DFT results

DFT-r2SCAN gives Y at the [-111] Σ13 (431) symmetric tilt grain boundary in bcc Mo (substituting for Mo 2.3 Å from the boundary plane, one solute atom per 1.01 nm²) (remark: this method missed its lab check) a segregation energy relative to a substitutional site in bulk Mo (negative = favorable segregation) of -0.35 eV.